DFT results

Task: estimate the DFT (r2SCAN) result for diffusion of interstitial Si in NbB$_{2}$ (P6/mmm).
Answer: μ(Si) in the lowest-energy state 0 μ_B, ground-state relaxation volume 19.2 Å^3 and shortest Si-B distance in the lowest-energy state 1.95 Å